Compound & Space group & Case & Functional & Remark & Result \\
\hline
Mg3CdZn2S6 & R3m & neutral Zn vacancy (site 2 of 2), 48-atom cell & DFT-r2SCAN & - & mean outward displacement of first-shell atoms from the defect site 0.111 angstrom; maximum host-atom displacement 0.272 angstrom \\
monoclinic CdHgMg2Se4 (010) surface & Cm & 8.6 Å thick film & DFT-r2SCAN & - & specific surface energy 0.4 J/m2 \\
tetragonal CsNa2SbSe4 & I-42m & point defect V_Cs[0], calculated in a cell of 32 atoms & AM05 & - & theoretical largest energy gap near the Fermi level 1.677 eV; theoretical ε(lowest unoccupied) − ε(highest occupied) 0.000 eV \\
tetragonal Pt8V & I4/mmm & point defect Ge_Pt (next to 10 Pt and 2 V), site fraction 1/24 & DFT-r2SCAN & - & electronic density of states near the Fermi level (within about 0.4 eV) 0.904 states/eV per atom \\
tetragonal Ca2Ga3InZn4 & P-4m2 & - & vdW-DF2 & - & electronic density of states near the Fermi level (within about 0.4 eV) 0.362 states/eV per atom \\
rhombohedral Ag3S8Zr3 & R-3m & point defect Li_Ag (6-fold site), site fraction 1/6 & DFT-r2SCAN & - & unit-cell edge length a 7.571 angstrom; c-axis lattice parameter 18.76 angstrom; average distance from the impurity site to the 6 nearest atoms 2.674 angstrom; atomic volume change ΔΩ/Ω_0 -0.630 % \\
tetragonal FeGaZr4 (110) surface & P4/mcc & 13.7 Å thick film & DFT-PBEsol & - & WF 3.2 eV \\
tetragonal Mg4Y5Zn & P4/mmm & - & DFT-PBEsol & - & C33 53.22 GPa; C44 44.30 GPa; Voigt-Reuss-Hill Poisson ratio ν_VRH 0.281 \\
HfZrPd4In2 & P-6m2 & (11-20) surface, 8.9 Å film & DFT-HSE06 & - & WF 4.3 eV \\
GeSi3 & Pmmn & - & DFT-HSE06 & - & atomic volume 21 Å3/atom \\
orthorhombic Sc2Se3 & Fddd & point defect Si_Se (site 1 of 2), site fraction 1/24 & DFT-r2SCAN & - & unit-cell edge length a 7.734 angstrom; lattice constant b 10.93 angstrom; c-axis lattice parameter 23.08 angstrom; average distance from the impurity site to the 4 nearest atoms 2.798 angstrom; atomic volume change ΔΩ/Ω_0 0.158 % \\
La5YIn6 & Immm & - & PET-OMat-S (machine-learned potential) & without LO-TO splitting & highest Γ-point phonon frequency 141 1/cm \\